Q: What does r2SCAN+U+rVV10 shifted to the HSE06 gap give for CsPb2MnCl8 (space group P-1, #2)?
A: The static refractive index n(0) is 1.94, the high-frequency dielectric constant is 3.77, the 589 nm refractive index is 2.04, the Δn (long-wavelength limit) is 0.103, the optical anisotropy Δn (589 nm) is 0.168 and the photon energy at which the direct absorption coefficient reaches 1 μm⁻¹ is 2.37 eV.

Task: estimate the r2SCAN+U shifted to the HSE06 gap result for ZnVP2O7 (space group P2_1/c, #14).
Answer: photon energy at which the direct absorption coefficient reaches 1 μm⁻¹ 4.65 eV, calculated optical absorption onset relative to E_g 1.28 eV, photon energy at which the direct absorption coefficient reaches 10 μm⁻¹ 7.66 eV, α_dir(589 nm) 0.00 per μm and theoretical maximum power conversion efficiency of a 0.5 μm thick solar cell from direct absorption 0.1 %

Task: estimate the r2SCAN result for Ba12Au5In (space group Immm).
Answer: volume 41.9 Å³/atom

Task: estimate the r2SCAN result for Zr2NiRuBi2 (space group I-42d, #122).
Answer: shortest Ni–Bi distance 2.71 angstrom and shortest Zr–Ru distance 2.73 angstrom

Q: What does r2SCAN give for RbCN3O6 (space group P2_1/c, #14)?
A: The ⟨q_Bader⟩(Rb) is 0.92 e, the ⟨q_Bader⟩(C) is 1.20 e, the ⟨q_Bader⟩(N) is 0.31 e and the ⟨q_Bader⟩(O) is -0.51 e.

Q: What does r2SCAN give for Mg5Rh2Ag (space group Pbam)?
A: The plasma frequency is 4.35 eV, the √⟨v_F²⟩ is 5.02 ×10⁵ m/s, the product of resistivity and mean free path is 14.1 ×10⁻¹⁶ Ω m², the smallest intraband plasma frequency is 3.94 eV, the largest principal plasma frequency is 4.74 eV and the ρλ product along the best axis is 13.0 ×10⁻¹⁶ Ω m².

Q: What does HSE06 give for Cs2Cu2TiS4 (space group P4_2/mcm, #132)?
A: The calculated min. direct gap is 2.96 eV and the calculated band-gap energy (incl. SOC) is 2.53 eV.

Q: What does r2SCAN+rVV10 give for La4BiSbS2 (space group P2/m, #10)?
A: The modulus of rigidity is 37.4 GPa, the modulus of elasticity in tension is 94.7 GPa, the transverse contraction ratio is 0.27, the density is 6.54 g/cm^3, the bulk modulus −V(∂P/∂V) is 67.9 GPa and the A_U is 1.7.